First-principles data

According to r²SCAN, SiO2 in P1 (+2% uniaxial strain along [100], other dimensions held) (remark: doubtful) has a direction-averaged hole mass mh (harmonic mean) of 4.595 m0. At the OFR2 level, trigonal Pb2 Sr1 Te3 in P-3m1, #164 shows a direction-averaged hole mass mh (harmonic mean) of 0.256 m0. According to TPSS, cubic Ba1 Bi1 Cs1 Hg1 in F-43m, #216 (on the lattice of RbBaHgBi) has a direction-averaged hole mass mh (harmonic mean) of 0.320 m0. At the BLYP level, orthorhombic ordered Sn0.75Ge0.25O2 in C222, #21 shows a direction-averaged hole mass mh (harmonic mean) of 3.072 m0. At the TASK level, CaPtO3 in Cmcm (+2.25% shear strain between [100] and [010]) (remark: doubtful) shows a direction-averaged hole mass mh (harmonic mean) of 2.147 m0. At the OFR2 level, tetragonal Cs4 N8 Ta1 V3 in P-4m2, #115 (remark: doubtful) shows a direction-averaged hole mass mh (harmonic mean) of 0.321 m0. According to TASK, MgMnSe2 in P-4m2 (-1% biaxial strain in the (001) plane) has a direction-averaged hole mass mh (harmonic mean) of 0.529 m0 and a highest spin magnetic moment among all atomic sites of 4.462 Bohr magnetons. According to rVV10, triclinic C24H16F4I2N2 in P-1, #2 (+1.2% uniaxial strain along [010]) (remark: doubtful) has a direction-averaged hole mass mh (harmonic mean) of 3.345 m0. According to SG4, monoclinic Cu4 S1 Se3 Te4 Y4 in Pm, #6 has a direction-averaged hole mass mh (harmonic mean) of 0.323 m0. At the SCAN level, tetragonal As1 Br2 Ca3 Cl1 in P4/mmm, #123 shows a direction-averaged hole mass mh (harmonic mean) of 0.419 m0. According to r2SCAN+D3(BJ), monoclinic C5 Fe1 O5 in C2/c, #15 (at 1.5 GPa) (remark: doubtful) has a direction-averaged hole mass mh (harmonic mean) of 5.569 m0. At the WC level, orthorhombic Ag1 Li1 P2 Sr2 in Amm2, #38 shows a direction-averaged hole mass mh (harmonic mean) of 0.197 m0. According to vdW-DF2, C26H16Te2 in P21/c has a direction-averaged hole mass mh (harmonic mean) of 2.020 m0. According to GGA-PBEsol, triclinic Ag1 F6 Ti1 in P-1, #2 (remark: doubtful: the gap is so narrow that the bands may be inverted) has a direction-averaged hole mass mh (harmonic mean) of 1.836 m0. At the GGA-PBEsol level, hexagonal Cl2 I1 Li1 in P63/mmc, #194 (at 1 GPa) shows a direction-averaged hole mass mh (harmonic mean) of 0.789 m0 and a median photon energy of the optical transitions of 5.652 eV. At the non-SCC DFTB+LJ (tight binding) level, orthorhombic C4H12Si in Pnma, #62 (at 6 GPa) (remark: doubtful) shows a direction-averaged hole mass mh (harmonic mean) of 6.982 m0. According to LDA, Cs2PbCl2At2 in I4/mmm has a direction-averaged hole mass mh (harmonic mean) of 0.785 m0. At the HSE level, Ba2AlTaO6 in Fm-3m (remark: doubtful) shows a direction-averaged hole mass mh (harmonic mean) of 1.184 m0. According to LDA, cubic carbon diselenide (CSe2) in Pa-3, #205 has a direction-averaged hole mass mh (harmonic mean) of 0.860 m0. According to HSEsol, LiLa2FeO6 in R-3 (remark: not the ground state) has a direction-averaged hole mass mh (harmonic mean) of 1.459 m0 and a highest spin magnetic moment among all atomic sites of 2.699 Bohr magnetons. At the SCAN level, monoclinic Ga1 N6 Sc5 in C2/m, #12 (+3% biaxial strain in the (001) plane, other dimensions held) shows a direction-averaged hole mass mh (harmonic mean) of 0.416 m0. According to LDA, Ga2STe2 in C2/m has a direction-averaged hole mass mh (harmonic mean) of 0.388 m0. According to HSE, Sr2AuP in R3m (remark: doubtful) has a direction-averaged hole mass mh (harmonic mean) of 1.563 m0. According to r²SCAN, SiSe2 in P21/c (on the lattice of SiS2) has a direction-averaged hole mass mh (harmonic mean) of 0.848 m0.